When KFe3H4P3O12F2 (C2/c, No. 15) is calculated with r2SCAN+U, the average Bader volume of K is 20.3 Å3, the average Bader volume of Fe is 9.9 Å3, the average Bader volume of H is 1.4 Å3, the average Bader volume of P is 2.8 Å3, the average Bader volume of O is 15.9 Å3 and the average Bader volume of F is 12.9 Å3.

When CaYb2O4 (Pnma) is calculated with DFT-r2SCAN, the average Bader volume of Ca is 11.9 Å3, the average Bader volume of Yb is 12.1 Å3 and the average Bader volume of O is 14.1 Å3.

We ran r2SCAN+U on VCeSrO4 (I4mm, No. 107) and found that its average Bader volume of Sr is 15.9 Å3, its average Bader volume of Ce is 17.9 Å3, its average Bader volume of V is 7.5 Å3 and its average Bader volume of O is 13.1 Å3.

We ran r2SCAN+rVV10 on Rb2YNpSe4 (P2/m) and found that its average Bader volume of Rb is 28.4 Å3, its average Bader volume of Y is 15.6 Å3, its average Bader volume of Np is 22.3 Å3 and its average Bader volume of Se is 38.6 Å3.

When TaInSe4 (C2/m, No. 12) is calculated with r2SCAN+rVV10, the average Bader volume of In is 16.4 Å3, the average Bader volume of Ta is 13.4 Å3 and the average Bader volume of Se is 30.1 Å3.

When double perovskite GdSr2SbO6 is calculated with DFT-r2SCAN, the average Bader volume of Sr is 16.7 Å3, the average Bader volume of Gd is 14.0 Å3, the average Bader volume of Sb is 8.9 Å3 and the average Bader volume of O is 14.5 Å3.

We ran DFT-r2SCAN on CuPd2Mg3 (P4/mmm, No. 123) and found that its average Bader volume of Mg is 5.6 Å3, its average Bader volume of Pd is 26.3 Å3 and its average Bader volume of Cu is 23.8 Å3.

When Pt8YLa3 (R3m, No. 160) is calculated with DFT-r2SCAN, the average Bader volume of La is 19.5 Å3, the average Bader volume of Y is 14.9 Å3 and the average Bader volume of Pt is 20.3 Å3.

When Cr2Tl3KO8 (P-3m1, No. 164) is calculated with DFT-r2SCAN, the average Bader volume of K is 18.6 Å3, the average Bader volume of Tl is 28.8 Å3, the average Bader volume of Cr is 7.1 Å3 and the average Bader volume of O is 16.2 Å3.

We ran DFT-r2SCAN on 6H-perovskite Ir2LaBa3O9 and found that its average Bader volume of Ba is 23.6 Å3, its average Bader volume of La is 17.2 Å3, its average Bader volume of Ir is 11.2 Å3 and its average Bader volume of O is 13.4 Å3.

When C17H15N3OS (P-1, No. 2) is calculated with r2SCAN+rVV10, the average Bader volume of C is 9.7 Å3, the average Bader volume of H is 6.3 Å3, the average Bader volume of O is 13.2 Å3, the average Bader volume of N is 13.1 Å3 and the average Bader volume of S is 25.6 Å3.

When ZnCuRh2Ba4 (P-6m2, No. 187) is calculated with r2SCAN+rVV10, the average Bader volume of Ba is 46.1 Å3, the average Bader volume of Rh is 29.1 Å3, the average Bader volume of Cu is 20.0 Å3 and the average Bader volume of Zn is 20.4 Å3.

When In4ZrMg2 (I4/mmm, No. 139) is calculated with DFT-r2SCAN, the average Bader volume of Mg is 7.7 Å3, the average Bader volume of Zr is 19.5 Å3 and the average Bader volume of In is 33.4 Å3.

When Rb3Sb2OCl10 (I4/mmm) is calculated with r2SCAN+rVV10, the average Bader volume of Rb is 27.2 Å3, the average Bader volume of Sb is 12.9 Å3, the average Bader volume of O is 17.2 Å3 and the average Bader volume of Cl is 31.3 Å3.

When Fe2Pt8Zn (C2/m) is calculated with DFT-r2SCAN, the average Bader volume of Fe is 9.5 Å3, the average Bader volume of Pt is 16.6 Å3 and the average Bader volume of Zn is 10.1 Å3.

When ZnPbO2 (Pmn21, No. 31) is calculated with r2SCAN+rVV10, the average Bader volume of Pb is 25.3 Å3, the average Bader volume of Zn is 10.4 Å3 and the average Bader volume of O is 13.8 Å3.